Calculated properties

crystal; symmetry; theory; bulk modulus B0 [GPa]
cubic AlIr; Pm-3m, cubic; r2SCAN; 250